Calculated properties

r2SCAN+rVV10 gives R-3m RbLaO2(0001) on P63/mmc K3Bi(10-10) an ideal work of separation (W_sep) of 0.543 J m-2, a minimum atom–atom distance between film and substrate of 2.61 angstrom and an interface dipole of -1.50 eV.
r2SCAN+rVV10 with HSE06 band edges gives perovskite YScO3(100) deposited on pyrochlore La2Zr2O7(110) a barrier height for holes going from the film to the substrate of -0.383 eV and a barrier height for electrons going from the substrate to the film of 0.373 eV.
r2SCAN predicts that monoclinic Zr2TaC2 (space group No. 15) has a bulk modulus B of 190 GPa.
r2SCAN+rVV10 with HSE06 band edges gives monoclinic Ga4GeO8(20-1) with a cubic LaRh2(111) overlayer (remark: this method failed a lab check: a barrier's change between two metals on one substrate) a Φ_Bn of 0.333 eV and a Φ_Bp of 3.92 eV.